Calculated properties

Formula  System  Method  Remark  Zr 3d5/2 core-level shift with respect to the substrate line [eV]
bare monoclinic ZrO2(-111)  surface Zr atom (bonded to 5 O, and to Cl of the adsorbate; 1.0 Å below the adsorbate-free surface's top heavy atom; one of 2 alike) beside the adsorbed product of the step SiCl3* → SiCl2* + Cl* (earlier: Si2Cl6 dissociates at its bond to SiCl3; SiCl3 = trichlorosilyl), coverage 0.75 per nm²  PBEsol ΔSCF on r²SCAN+rVV10 geometries  its lab check passed, but had no case like this; the product may have lower forms; less sure for a transition metal in a compound  0.22